crystal; system; functional; remark; EB(C 1s) (adsorbate-free surface E_vac = 0, calibrated to one experimental line) [eV]
β-Si3N4(0001) with 6.0 NH2 and 6.0 NH per nm²; "C atom (in C9H24HfN3; bonded to 3 H and C; one of 3 alike) of the adsorbed product of the step N-H* + Hf(NEtMe)4 → N-Hf(NEtMe)3* + HNEtMe, coverage 0.67 per nm²"; PBEsol ΔSCF on r²SCAN+rVV10 geometries; "its lab check passed, but had no case like this; the product may have lower forms"; 288.74
dehydrated amorphous SiO2 surface exposing strained silicon atoms and bearing 1.4 free OH groups per square nanometer; "C atom (in CO; bonded to O, and to O and Si of the surface) of reacted CO (inserted into a surface Si-O bond), surface coverage 0.69 nm⁻²"; PBEsol ΔSCF on r²SCAN+rVV10 geometries; "its lab check passed, but had no case like this; one small patch, and a learned potential made the glass; the surface is metastable, as it has a lower form; other products may be lower; less sure, as electrons probably drifted into a level that the hole pulls down"; 294.34